Simulation summary

When the Ga2AgLi2 (0001) surface (R-3m) is calculated with r2SCAN, the WF is 2.65 eV.
We ran r2SCAN on the (011) surface of KAu3Sn3 (Pmmn) and found that its WF is 3.13 eV.
We ran r²SCAN+rVV10 on the B2 CuSc (221) surface and found that its WF is 3.35 eV.
We ran r2SCAN on the (211) surface of Li4LaPd2 (P42/mnm) and found that its WF is 2.96 eV.
We ran r2SCAN on the (130) surface plane of koutekite (Cu5As2) and found that its WF is 4.87 eV.
When the Tl3Ho5 (310) surface (I4/mcm) is calculated with r2SCAN, the WF is 3.55 eV.
When the AlHo3C3 (210) surface (Pmma) is calculated with r²SCAN+rVV10, the WF is 3.02 eV.
When the (001) surface of Cs2Th3Te6 (C2/m) is calculated with r²SCAN+rVV10, the WF is 0.75 eV.
We ran r²SCAN+rVV10 on the HgCe3O (221) surface (Pm-3m) and found that its WF is 3.00 eV.
When the GaNiNb4 (101) surface (P4/mcc) (no spin) is calculated with r2SCAN, the WF is 4.13 eV.
When the OsMnTi2 (211) surface (Fm-3m) is calculated with r2SCAN, the WF is 3.81 eV.
We ran r2SCAN on the B2 RuTi (110) surface and found that its WF is 4.52 eV.
When the (10-11) surface of Zn2Ni3SbO8 (C2/m) is calculated with r2SCAN, the WF is 4.26 eV.
In experiments on the (111) surface of Ta (Im-3m), the work function is 4 eV (bcc, single crystal, (111) face, thermionic emission). We ran r2SCAN on the elemental tantalum (111) surface (Im-3m) and found that its WF is 3.89 eV.
We ran r²SCAN+rVV10 on the CuAsTe (011) surface (Pnma) and found that its WF is 5.03 eV.
When the Ta2KS4 (010) surface (Imm2) is calculated with r²SCAN+rVV10, the WF is 0.83 eV.
We ran r2SCAN on the Ta3HfN6 (30-1) surface (P21/m) and found that its WF is 4.76 eV.
We ran r2SCAN on the Zr4HfC5 (001) surface (I4/mmm) and found that its WF is 4.04 eV.
We ran r2SCAN on the WVTa (121) surface (Imma) and found that its WF is 4.24 eV.
When the (10-10) surface of Zr6O2N (P-31m) is calculated with r2SCAN, the WF is 3.10 eV.
When the IrMnSi (111) surface (Pnma) is calculated with r2SCAN, the WF is 4.52 eV.
When the In4AgCa (100) surface (Cmcm) is calculated with r2SCAN, the WF is 4.02 eV.
When the Ir3ThSi2 (10-11) surface (P6/mmm) is calculated with r²SCAN+rVV10, the WF is 4.34 eV.
We ran r2SCAN on the InPd4Sb (011) surface (Pnma) and found that its WF is 4.48 eV.
We ran r²SCAN+rVV10 on the (20-1) surface of La3Pd4Al7 (C2/m) and found that its WF is 3.84 eV.
We ran r2SCAN on the (010) surface of Sc2Co3Ge5 (Cmc21) (no spin) and found that its WF is 4.45 eV.
We ran r2SCAN on the fcc ruthenium monohydride (111) surface and found that its WF is 5.17 eV.
When the TiZr2N2 (201) surface (C2/m) is calculated with r²SCAN+rVV10, the WF is 2.88 eV.
When the Nb4PdCo2Te12 (20-1) surface (C2/m) (no spin) is calculated with r²SCAN+rVV10, the WF is 4.86 eV.
We ran PBEsol on the Ga5Pd2Sc5 (012) surface (Immm) and found that its WF is 3.91 eV.
We ran r2SCAN on the In2La (103) surface (Imma) and found that its WF is 3.72 eV.
When the AlHo3N (210) surface (Pm-3m) is calculated with r2SCAN, the WF is 3.24 eV.